Simulation summary

Crystal & Symmetry & Case & Theory & Volume per atom [Å³/atom] \\
\hline
ullmannite-type IrBiSe & - & under uniaxial strain of -0.8% in the [111] direction & r2SCAN & 21.3 \\
Mg$_{5}$Pd$_{4}$Co & P4/mmm & - & MACE-MPA-0 (machine-learned potential) & 15.7 \\